DFT results

Q: What does r2SCAN with HSE06 band edges give for the tantalum vacancy in Ta2Ni3S8 (Pbam, #55) (remark: further charges may be stable)?
A: The (+/0) thermodynamic transition level above the valence band edge is 0.32 eV, the (+/0) thermodynamic transition level below the conduction band edge is 0.77 eV, the (0/−) thermodynamic transition level above the valence band edge is 0.83 eV and the (0/−) thermodynamic transition level below the conduction band edge is 0.26 eV.

Q: What does r2SCAN with HSE06 band edges give for Nb on Cu's site in Cu3NbSe2S2 (Cmm2) (site 2a at 0 0 0)?
A: The unpaired-electron count n_unp at a net charge of +2 is 0.00, the unpaired-electron count n_unp at a net charge of +1 is 1 and the unpaired-electron count n_unp at a net charge of -1 is 1.

Task: estimate the r2SCAN with HSE06 band edges result for a copper self-interstitial in CuNbO3 (P21/c, #14).
Answer: unpaired-electron count n_unp at a net charge of +2 1 and unpaired-electron count n_unp at a net charge of +1 0.00

Q: What does r²SCAN give for a (110)-oriented surface of Rh7Bi4S4 (C2/m, #12) (half a plane of Rh termination above Rh)?
A: The average surface energy is 0.82 J m-2 and the azimuthally averaged mean surface stress (tensile > 0) is 0.8 N/m.

Q: What does r²SCAN give for a dilute Mn impurity in BaAu2 (P6/mmm, #191) (remark: it replaces Au)?
A: The dissolution energy at saturation is 0.53 eV, the volume change is -2.1 Å³ per solute atom and the μ_solute is 4.3 μ_B.

Q: What does r2SCAN+rVV10 with HSE06 band edges give for praseodymium on the rubidium site in Rb3Pr3P4S16 (P-1, #2) (2i Wyckoff site with reduced coordinates (0.23, 0.42, 0.65)) (remark: further charges may be stable)?
A: The zero-phonon transition energy for hole capture by the q = 0 defect is 1.90 eV, the reorganization energy for hole capture by the q = 0 defect is 1.34 eV, the average vibrational quantum for hole capture by a center of charge 0 is 18 meV and the classical NMP hole-capture barrier (initial charge state 0) is 0.06 eV.

Task: estimate the r2SCAN+rVV10 with HSE06 band edges result for cesium on the rubidium site in Cs2RbInP2 (Ibam, #72) (defect formation energy minimized over growth conditions).
Answer: defect formation energy with E_F halfway between the VBM and CBM 0.05 eV

Q: What does RPA+ on HSE06's orbitals give for interstitial nitrogen (N_i) diffusion in zircon-type HfSiO4 (q=+3) (remark: this method missed its lab check)?
A: The E_m (3D) is 2.57 eV.

Task: estimate the r2SCAN+rVV10 result for a (11-2)-oriented surface of Ba3Zn2As4 (C2/m, #12) (Zn termination above As).
Answer: Zn surface-atom displacement along the outward normal, referenced to the slab center -0.44 Å

Q: What does HSE06 give for a (10-11)-oriented surface of Sr7Zr(BO3)6 (R-3, #148) (BO termination above O, from the bulk band edges)?
A: The E_vac − E_CBM is 1.49 eV.

Task: estimate the r²SCAN result for electron self-trapping in CaBi2O4 (C2/m, #12) (remark: no self-trapped carrier was found).
Answer: polaron self-trapping energy 0.00 eV

Q: What does r²SCAN give for a dilute Ni impurity in Ta2N (P-31m, #162) (remark: it replaces Ta; with a chemical potential of -0.39 eV for the replaced atom)?
A: The solution energy relative to the elemental solute is 1.92 eV.

Q: What does r²SCAN give for CrRhAs (P-62m)?
A: The magnetization M is 0.00 Bohr magnetons per atom.

Task: estimate the r²SCAN result for a randomly mixed alloy of Mo3SeTe3 (R-3, #148).
Answer: energy of mixing 9.0 meV/atom, Ω (regular solution model) 0.084 eV per shared site, mass per unit volume 7.00 g cm⁻³ and relative volume deviation from Vegard's law 0.4 %

Task: estimate the r²SCAN result for a (103)-oriented surface of SrRu2P2 (I4/mmm, #139) (Ru termination above P).
Answer: direction-averaged surface stress (tensile positive) 1.2 N/m

Task: estimate the HSE06 result for an interstitial hydrogen atom in Zn2SiO4-II.
Answer: (+/−) thermodynamic transition level above the valence band edge 4.16 eV and (+/−) thermodynamic transition level below the conduction band edge 0.58 eV

Task: estimate the r²SCAN result for a (100)-oriented surface of 4M-YSeF (F termination above Y).
Answer: E_CBM − E_SS (lowest unoccupied surface state) 0.12 eV and direction-averaged surface stress (tensile positive) -0.4 N/m

Q: What does r2SCAN with HSE06 band edges give for a potassium atom occupying a barium lattice site in BaZn2(PO4)2 (P21/c, #14) (remark: further charges may be stable)?
A: The (0/−) thermodynamic transition level above the valence band edge is 1.63 eV and the (0/−) thermodynamic transition level below the conduction band edge is 4.48 eV.

Q: What does HSE06 give for a complex of an interstitial cobalt atom and germanium on a lattice site in Si-I?
A: The binding energy E_b for (Ge_Si-Co_i)[+] from Ge_Si[0] + Co_i[+] (isolated defects minus complex) is -0.01 eV.

Q: What does HSE06 give for N on Te's site in CdZn2Te3 (Cc) (site 4a at 0.11 0.42 0.37)?
A: The (0/−) thermodynamic transition level above the valence band edge is 0.06 eV and the (0/−) thermodynamic transition level below the conduction band edge is 1.96 eV.

Task: estimate the HSE06 result for the (001) surface of CsHSO4 (P21/c) (ending in H over O, from the bulk band edges).
Answer: E_vac − E_VBM 7.83 eV

Q: What does HSE06 give for a (110)-oriented surface of Ca5Te3O14 (Cmce, #64) (O termination above O and 2 O, from the bulk band edges)?
A: The E_vac − E_VBM is 8.89 eV.

Q: What does r²SCAN give for a (010)-oriented surface of ordered Zr0.5Ti0.5O2 (P2/c, #13) (2 O termination above Zr)?
A: The O surface-atom displacement along the outward normal, referenced to the slab center is -0.01 Å.

Q: What does r2SCAN with HSE06 band edges give for a carbon atom occupying an oxygen lattice site in ZnSeO3 (Pnma, #62) (on the 8d position, fractional coordinates 0.19, 0.08, 0.37) (remark: further charges may be stable)?
A: The (4+/2+) thermodynamic transition level above the valence band edge is 1.54 eV, the (4+/2+) thermodynamic transition level below the conduction band edge is 3.64 eV, the (2+/0) thermodynamic transition level above the valence band edge is 2.18 eV, the (2+/0) thermodynamic transition level below the conduction band edge is 3.00 eV, the (0/−) thermodynamic transition level above the valence band edge is 2.27 eV and the (0/−) thermodynamic transition level below the conduction band edge is 2.90 eV.